DFT results

| Crystal | Space group | System | Functional | Theoretical VBM–CBM gap [eV] |
|---|---|---|---|---|
| SrAu2CuSn | I-4m2 | - | PBEsol | 0.00 |
| CaCuTeF | P4/nmm | +1.5% biaxial strain in the (001) plane | PBEsol+SOC | 1.53 |
| CoNiGe4 | R-3m | - | AM05 | 0.00 |
| MgGaAlSeSTe2 | P1 | (010) biaxial strain, ε = +1.5% | HLE17 | 2.15 |
| MgCdZnSe3 | P1 | - | evGW@r2SCAN | 3.09 |
| HHgOF | Pnma | - | vdW-DF-cx | 0.52 |
| RbY2InS4 | P-6m2 | (11-20) biaxial strain, ε = +1% | mBJ | 2.33 |
| Sr2AgAuO4 | C2/m | (100) plane strained biaxially by +1%, remaining dimensions unchanged | DD-RSH-CAM | 2.33 |
| BeCu2SnTe4 | I-4 | - | HSE06 | 0.90 |
| CoAg4Sn | C2/m | - | LDA | 0.00 |
| TiZrSnS6 | Cm | +1.6% biaxial strain in the (001) plane, other dimensions held | mBJ | 1.14 |
| InGaAlBP4 | I-4 | - | HISS+SOC | 2.05 |